DFT results

1. Ba$_{2}$Ag$_{2}$Cd$_{2}$S$_{5}$ (C2/m, #12): SG4 calculated band gap 1.20 eV
2. rutile tin dioxide (P4$_{2}$/mnm, #136), +1.5% biaxial strain in the (100) plane, other dimensions held: DFT (r2SCAN) mean distance to the nearest neighbour 2.083 Å, shortest distance from O to its first shell of neighbours 2.083 Å, longest distance from O to its first shell of neighbours 2.091 Å
3. SrVO$_{2}$ (C2/m, #12): hybrid DFT (HSE06) mean electron effective mass 0.70 m_e
4. ZrTiV$_{4}$Mo$_{6}$ (C2/m, #12): DFT (r2SCAN) lowest optical phonon at the zone centre (negative if imaginary) 128.7 cm⁻¹